crystal	space group	system	functional	κL along c at 300 K (r2SCAN-BTE) [W/m-K]	experimental value
Sc2MgO4	Fd-3m	temperature: 300	r2SCAN	23.03	-
Mg6BaSi2As2	I4/mmm	temperature: 300	r2SCAN	0.54	-
Ag2MgGeTe4	I-42m	temperature: 300	r2SCAN	0.88	-
CsHgSbTe3	Cc	temperature: 300	r2SCAN	0.42	-
CaTl2Te2	R-3m	temperature: 300	r2SCAN+rVV10	1.09	-
FeSi-type OsSi	P213	temperature: 300	r2SCAN	17.08	-
Sn3SeS2	Pnma	temperature: 300	r2SCAN+rVV10	1.12	-
Ga2InP3	Imm2	temperature: 300	r2SCAN+rVV10	47.38	-
SnKSb	P63mc	temperature: 300	r2SCAN	0.89	-
TlBa2Sr2V3O12	I41/acd	temperature: 300	r2SCAN	0.94	-
SnHfO4	Pmmm	temperature: 300, grain: 20	r2SCAN	37.03	-
MgO	Fm-3m	temperature: 300, grain: 20	r2SCAN	57.99	thermal conductivity = 34.3 W/(m K) (ceramic, 293 K, 3-7% porosity)